Computed values

TaNb2Cr3N6 [P31m] was studied in GGA-PBEsol, where its D(E) averaged from about 0.4 eV below to about 0.4 eV above EF equals 0.573 states/eV per atom, its degree of spin polarisation around EF equals -10.59 %, its maximum local spin moment equals 1.148 μ_B and its enthalpy of mixing ΔH_mix from the P3m1 end members NbCrN2 and TaCrN2 equals -1.420 meV per atom.
Neutral interstitial N (N_i) in ordered Hf0.4Zr0.6N [C2/m] (simulation box of 30 atoms) was studied in r²SCAN, where its D(E) averaged from about 0.4 eV below to about 0.4 eV above EF equals 0.272 states/eV per atom.
Within GGA-PBEsol, NbTi3C2Si2 [Pmm2] is found to have a D(E) averaged from about 0.4 eV below to about 0.4 eV above EF of 0.648 states/eV per atom.
alpha-ZrSi [Pnma] was studied in BLYP, where its D(E) averaged from about 0.4 eV below to about 0.4 eV above EF equals 0.311 states/eV per atom.
Within GGA-PBE, Si-site Sn (Sn_Si) in FeB-type TiSi [Pnma] (1/16 substitution) is found to have a D(E) averaged from about 0.4 eV below to about 0.4 eV above EF of 0.414 states/eV per atom.
The neutral As vacancy (V_As) (6-fold site) in Ti2GaAs3 [P-6m2] (simulation box of 24 atoms) was studied in GGA-PBEsol, where its D(E) averaged from about 0.4 eV below to about 0.4 eV above EF equals 0.585 states/eV per atom.
Within SCAN, MgRh6P4 [P-6m2] is found to have a D(E) averaged from about 0.4 eV below to about 0.4 eV above EF of 0.406 states/eV per atom.
NaCl-type YSb was studied in LAK, where its D(E) averaged from about 0.4 eV below to about 0.4 eV above EF equals 0.119 states/eV per atom.